Within PBEsol+DMFT, monoclinic TiNi2Pt2 [P2/c] (superlattice period 2 + 2) is found to have a calculated energy band gap of 0.00 eV.
KInO2 [P63/mmc] was studied in DD-RSH-CAM, where its calculated energy band gap equals 5.01 eV.
orthorhombic Fe4CoIr7 [Cmmm] was studied in DFT-HSE06 (remark: not the ground state), where its calculated energy band gap equals 0.00 eV.
Within r²SCAN+SOC, hexagonal HfZrCu2Ga2 [P-6m2] (superlattice period 2 + 2) is found to have a calculated energy band gap of 0.00 eV.
orthorhombic MgAu3 [Pmmn] was studied in MGGAC, where its calculated energy band gap equals 0.00 eV.
tetragonal CaMgPb2P4 [I-4] (superlattice period 1 + 1) was studied in DFT-HSE06, where its calculated energy band gap equals 1.16 eV.
Within DFT (LDA), CdTiAlGa [Pmm2] (2 + 2 superlattice) is found to have a calculated energy band gap of 0.00 eV.
trigonal Zr6CN2 [P-31m] was studied in HISS, where its calculated energy band gap equals 0.00 eV.